First-principles data

r2SCAN+rVV10 gives La2ZnO4 (space group Cmce) an enthalpy of formation of -3.1 eV atom⁻¹. r2SCAN+rVV10 gives La3 Sb2 Te1 (space group Immm) an enthalpy of formation of -1.7 eV atom⁻¹. DFT (r2SCAN) predicts that ordered In0.75Ga0.25N (space group Cm) has an enthalpy of formation of -0.2 eV atom⁻¹. r2SCAN+rVV10 gives Sb3 Se6 Y1 (space group P21/m) (spin-unpolarized) an enthalpy of formation of -0.7 eV atom⁻¹. DFT (r2SCAN) predicts that alpha-quartz GeO2 has an enthalpy of formation of -1.8 eV atom⁻¹. In the lab, it shows a formation enthalpy of -551 kJ/mol, or -1.904 eV/atom (hexagonal, 298 K). r2SCAN+rVV10 gives C2 Cs1 O6 Pr1 (space group P-1) an enthalpy of formation of -2.3 eV atom⁻¹. DFT (r2SCAN) gives Cd4GeS6 (space group Cc) an enthalpy of formation of -0.7 eV atom⁻¹. DFT (r2SCAN) predicts that Pd4Se (space group P-421c) has an enthalpy of formation of -0.2 eV atom⁻¹. DFT (r2SCAN) gives Cu1 Pb7 Sn24 Te32 (space group R3m) an enthalpy of formation of -0.3 eV atom⁻¹. r2SCAN+rVV10 gives Hg2 In2 Na1 (space group I4/mmm) an enthalpy of formation of -0.1 eV atom⁻¹. revTPSS gives Fe2 Ga3 (space group P-3m1) an enthalpy of formation of -0.2 eV atom⁻¹. DFT (r2SCAN) predicts that Ca4 Ir1 O6 (space group R-3c) has an enthalpy of formation of -2.6 eV atom⁻¹. DFT (r2SCAN) predicts that C1 Hf1 N1 Ti1 (space group R3m) has an enthalpy of formation of -1.5 eV atom⁻¹. DFT (r2SCAN) predicts that Cl2 Fe2 O4 Sr3 (space group I4/mmm) has an enthalpy of formation of -2.4 eV atom⁻¹. DFT (r2SCAN) gives As1 Mn1 Ni1 (space group Pnma) an enthalpy of formation of -0.4 eV atom⁻¹. DFT (r2SCAN) predicts that Al1 Co3 Mn2 (space group P-3m1) has an enthalpy of formation of -0.3 eV atom⁻¹. DFT (r2SCAN) gives Cr1 Hf15 N8 (space group Imm2) an enthalpy of formation of -1.3 eV atom⁻¹. DFT (r2SCAN) gives LiGdTe2 (space group P3m1) an enthalpy of formation of -1.5 eV atom⁻¹. DFT (r2SCAN) predicts that Ce1 Mg1 N2 (space group R-3m) has an enthalpy of formation of -1.3 eV atom⁻¹. DFT (r2SCAN) predicts that Al5 Mn2 Sc1 (space group I4/mmm) (spin-unpolarized) has an enthalpy of formation of -0.1 eV atom⁻¹. r2SCAN+rVV10 gives Br6 Cs2 K1 Sb1 (space group Fm-3m) an enthalpy of formation of -1.5 eV atom⁻¹. DFT (r2SCAN) predicts that ordered AgCd0.75Zn0.25 (space group P4/mmm) has an enthalpy of formation of -0.1 eV atom⁻¹. r2SCAN+rVV10 predicts that ordered Ag2Sn0.75Ge0.25TeS2 (space group Fmm2) (spin-unpolarized) has an enthalpy of formation of -0.2 eV atom⁻¹. DFT (r2SCAN) predicts that BaCu2S2 (space group I4/mmm) has an enthalpy of formation of -1.1 eV atom⁻¹. DFT (r2SCAN) gives Bi6 O12 U1 (space group R-3) an enthalpy of formation of -1.7 eV atom⁻¹. r2SCAN+rVV10 gives Cs3Pb2Br7 (space group I4/mmm) an enthalpy of formation of -1.6 eV atom⁻¹. DFT (r2SCAN) gives Ca1 Ni5 (space group P6/mmm) an enthalpy of formation of -0.1 eV atom⁻¹. r2SCAN+rVV10 predicts that Ag2Te2S (space group C2/m) has an enthalpy of formation of 0.0 eV atom⁻¹. HSE06+D3 predicts that α-Dy2S3 has an enthalpy of formation of -2.5 eV atom⁻¹. r2SCAN+D4 predicts that Bi2 Pt1 (space group P31m) has an enthalpy of formation of -0.2 eV atom⁻¹. DFT (r2SCAN) gives B3 Re1 (space group P-6m2) an enthalpy of formation of -0.3 eV atom⁻¹. DFT-PBEsol predicts that Ge2 Ir1 La3 (space group Pnma) has an enthalpy of formation of -0.8 eV atom⁻¹.